With r2SCAN-D4//ωB97X-D3(BJ), we obtain for the gas-phase protolysis Al(CH3)2Cl + CH3C(O)OH → Al(CH3C(O)O)(CH3)Cl + CH4 (remark: the same calculation in ωB97M-V missed its lab check on activation energies) a H(TS) − H(separated reactants) at 298 K on the singlet (S = 0) surface of -103.6 kJ/mol. Calculations on CH3 adsorbed on Si-terminated tetragonal MoSi2(112) precovered with 1.8 C6H6 per nm² (1.65 nm² cell) with RPBE//rev-vdW-DF2 (remark: the same calculation in rev-vdW-DF2 missed its lab check on clean surfaces; an adsorbed state may be short-lived; the clean surface's cell may differ in width) yield a change in adsorption energy relative to the clean surface (positive = weaker binding) of 0.36 eV.